Calculated properties

am-HfO2 with a surface OH concentration of 6.7 per nm², N atom (bonded to 2 H and C, and to Hf of the surface) of intact adsorbed MeNH2, coverage 0.84 per nm² by r2SCAN ΔSCF on r2SCAN+rVV10 geometries (remark: its lab check passed, but had no case like this; one small patch, and a learned potential made the glass) -> BE(N 1s) relative to E_vac of the surface prior to adsorption (single-line experimental calibration) 404.91 eV
germanium (100)-(2×1) surface with one OH group and one hydrogen atom per dimer and the groups lined up on one side of the row, band of the torsion of OH bonded to Ge (one mode per cell) at the reacting site after the step O-H* + HfCl4 → O-HfCl3* + HCl, 1.3 nm² cell by PBEsol (remark: not checked against measurements; the product may have lower forms; rough, from few k-points) -> IR intensity per cell summed over both in-plane directions 380 km/mol
O vacancy with added S near the amorphous HfO2/amorphous In2O3 interface, 1.0 Å into the amorphous HfO2 from interface 1 by HSE06 (remark: one site in one model; a lower structure may be missing; includes a wider rearrangement of the stack; its depth differs with its charge; not checked against measurements) -> energy required to remove the S atom to a free atom, with the Fermi level at the VBM of amorphous In2O3 8.03 eV, detachment energy of sulfur as a free atom when the Fermi level lies at midgap of amorphous In2O3 3.96 eV
Ru [#225], in hydrostatic tension by r2SCAN (remark: run without spin, though a magnetic state lies lower at the highest stress) -> stiffness of the softest long-wavelength acoustic mode at 2% mean linear strain 108.7 GPa
Zn-substituted InAlP2 (P-4m2, 12.5% of the In sublattice, dopant concentration 1.4×10²¹ cm⁻³), ordered alloy, periodic array of neutral dopants, at the undoped r2SCAN lattice, no spin-orbit coupling by r2SCAN (remark: not checked against measurements) -> hole Fermi energy (Ev − EF) with the acceptors replaced by host atoms and their holes compensated by jellium 0.293 eV
pristine Au(111), ordered monolayer of the phosphonic acid C18H39O3P (R-PO(OH)2 → RPO3* + H2, R = octadecyl), 3.43 molecules per nm², 1 per cell by optB88-vdW on rev-vdW-DF2 geometries (remark: not checked against measurements; without the herringbone reconstruction) -> reaction energy per molecule relative to the uncoated surface and gas-phase molecules (negative = favorable) -0.81 eV
theta-Al2O3 [C2/m], Ga on Al's site next to Hf on Al's site, charge 0, spin 1/2, on the Al site with 4 O at a mean 1.77 Å and the Al site with 6 O at a mean 1.93 Å, about C1 symmetry, nucleus: Al with 6 O at 1.83 to 2.00 Å, 3.06 Å from the atom with the most spin by DD-PBE0 on HSE06 geometries (remark: this charge is never the stable one; the isotropic part lacks core polarization) -> isotropic component of the aluminum-27 hyperfine interaction 46.4 MHz, ²⁷Al dipolar hyperfine coupling b (A∥ = a_iso + 2b) 1.53 MHz
vacancy-compensated Nd-doped Pca2₁ ZrO2, Nd on 6.25% of cation sites and vacancies on 1.56% of O sites, (111) film at -2% biaxial strain, one quasi-random Zr30Nd2O63 cell, uniform polarization reversal with oxygen crossing the cation planes, through Pbcm by LDA (remark: not checked against measurements) -> energy barrier for polarization reversal 117.5 meV per formula unit, energy of the switched state relative to the initial state, with the dopant sites unchanged 10.3 meV per formula unit, c-axis spontaneous polarization, half the polarization change on switching 69.2 μC cm⁻²